Calculated properties

With PBEsol on r2SCAN+rVV10 geometries, we obtain for a vacuum-separated Hf0.5Zr0.5O2 (111) slab containing 5 cation planes and constructed from the non-centrosymmetric orthorhombic structure (space group Pca2_1) (P_s along c, interleaved Hf and Zr atomic layers, double-sided H2O adsorption, 3 per side per 45 Å² cell) (remark: not checked against measurements; sensitive to the arrangement of H) a vacuum level on the side the polarization points toward minus that on the opposite side of -1.62 eV.

Calculations on a vacuum-separated HfO2 (001) slab containing 8 cation planes and constructed from the non-centrosymmetric orthorhombic structure (space group Pca2_1) (polarization along c, 1 OH⁻ adsorbed on the positive surface and 1 H⁺ on the negative surface per 26 Å² cell) with PBEsol on r2SCAN+rVV10 geometries (remark: not checked against measurements; sensitive to the arrangement of H) yield a vacuum level on the side the polarization points toward minus that on the opposite side of 0.27 eV.

With LDA on r2SCAN+rVV10 geometries, we obtain for a vacuum-separated ZrO2 (001) slab containing 6 cation planes and constructed from the non-centrosymmetric orthorhombic structure (space group Pca2_1) (polar c axis, 1 NH3 adsorbed on each surface per 27 Å² cell, surfaces labeled by the as-cut polarization) (remark: not checked against measurements; the film left that phase as it relaxed, and what it became depends on the search; sensitive to the arrangement of H) a vacuum level on the side the polarization points toward minus that on the opposite side of 0.00 eV.